RPA@PBEsol run on L21 Co₂MnGa (remark: doubtful: it includes the strain energy of another functional's geometry) finished: energy relative to the P4/mmm (form 1) phase = -57.22 meV/atom
AM05 run on Sr2AgBi [P4/mmm], started as P4/mmm (form 2) (remark: doubtful: it includes the strain energy of another functional's geometry) finished: energy relative to the P4/mmm (form 1) phase = -47.08 meV/atom